First-principles data

## bare Ta(110), surface Ta atom (bonded to 10 Ta, and to O of the adsorbate; level with the adsorbate-free surface's top heavy atom; one of 4 alike) beside intact adsorbed Mo(CO)6, coverage 0.81 per nm²
r2SCAN on r2SCAN+rVV10 geometries results
Bader charge on Ta in the ground state: 0.18 e
net Bader charge of the core-ionized tantalum atom, core-hole charge included: -0.51 e